Simulation summary

When Ba₂Sr₂Ti₂Se₅S₃ (space group P1) is calculated with DD-RSH-CAM, the computed electronic band gap is 3.55 eV.
We ran PBEsol+DMFT on La₄Pd₂Zn₂BC (space group I4/mmm) (-2.4% uniaxial strain along [100]) and found that its largest persistent d-electron local moment in the paramagnet is 0.042 μB, its largest instantaneous d-shell magnetic moment is 0.846 μB and its m*/m_band is 1.005.
We ran DFT-r2SCAN on Zr₄CN (space group I-4m2) and found that its density of states within about 0.2 eV of the Fermi energy is 0.437 states/eV per atom, its direction-averaged ωp is 3.674 eV, its in-plane Drude plasma frequency is 3.517 eV, its ħω_p,c is 3.970 eV, its orientation-averaged ρλ product is 17.46 10⁻¹⁶ Ω m² and its in-plane ρ0 × λ (⊥ c) is 17.61 10⁻¹⁶ Ω m².
When ScZrMo4 (space group F-43m) is calculated with PET-MAD-S 1.6 (machine-learned potential), the longitudinal wave speed cL in a polycrystal is 5.351 km/s, the transverse elastic wave velocity in the polycrystal is 2.830 km/s and the Debye temperature ΘD from the average sound velocity is 357.7 K.
We ran DFT-PBEsol on AgIn₂Au (space group I4mm) and found that its frequency of the lowest Γ-point optical mode (negative values denote imaginary frequencies) is 47.41 cm⁻¹.
We ran PET-OMat-S (machine-learned potential) on MgHg2Se3 (space group Cm) and found that its cell volume per atom is 29.4 A^3/atom.
We ran DFT-r2SCAN on LuSeO₃F (space group P2₁/m) and found that its computed smallest valence-to-conduction band gap at the same k-point is 4.473 eV.
We ran DFT-PBEsol on Al₂Se₅ (space group I4/m) (remark: without LO-TO splitting) and found that its highest phonon wavenumber at q = 0 (without LO–TO splitting) is 400 cm⁻¹.
We ran DFT (LDA) on SnZrCl₆ (space group R-3) (-0.8% uniaxial strain along [0001]) and found that its cell volume per atom is 24.9 A^3/atom.
We ran DFT-r2SCAN on ZnPbSn2P3Sb (space group P1) and found that its mass per unit volume is 5.480 g cm⁻³, its average nearest-neighbor distance ⟨dNN⟩ is 2.537 angstrom, its a is 6.008 angstrom, its cell parameter along the b axis is 6.191 angstrom, its c lattice constant is 6.886 angstrom and its Pb-site bond length averaged over the 4 nearest neighbours is 2.882 angstrom.
When YOs2Al2B (space group P4/mmm) is calculated with PET-OMat-S (machine-learned potential), the B0 is 156 GPa.
When ordered Mo₀.₅W₀.₅Au₅ (space group C2/m) is calculated with DFT-HSE06, the total magnetic moment per atom is 0.09 Bohr magnetons per atom.
We ran DFT-r2SCAN on Mo (space group Im-3m) and found that its density of states within about 0.4 eV of the Fermi energy is 0.593 states/eV per atom, its Hill-averaged shear modulus GH is 126.6 GPa, its Young's modulus (Voigt–Reuss–Hill average) is 329.0 GPa, its elastic stiffness constant C11 is 492.3 GPa, its elastic stiffness constant C12 is 163.4 GPa and its elastic stiffness constant C44 is 106.2 GPa. In the lab, Mo (Im-3m) shows a shear modulus of 125 GPa (polycrystal, 293 K), a Young's modulus of 324 GPa (bcc, 298 K), a C11 of 460 GPa (bcc, single crystal, 298 K), a C12 of 168 GPa (single crystal, 298 K) and a C44 of 109.2 GPa (single crystal, 273 K).
We ran DFT-r2SCAN on RuCo₂Ni₂ (space group R-3m) (+0.8% biaxial strain in the (0001) plane) and found that its cell volume per atom is 11.5 A^3/atom.
When Cs₂Co₄Se₃S (space group Amm2) is calculated with SevenNet-l3i5 (machine-learned potential), the frequency of the lowest Γ-point optical mode (negative values denote imaginary frequencies) is 36.55 cm⁻¹.
When ordered Si₀.₅Ge₀.₅ (space group I2₁2₁2₁) is calculated with DFT-PBEsol, the B0 is 81 GPa.